Calculated properties

YAuSi(11$\bar{2}$0) surface (space group P$\bar{6}$m2), 4.3 Å thick layer by LDA (remark: doubtful: it includes the strain energy of another functional's geometry) -> specific surface energy 1.64 J/m²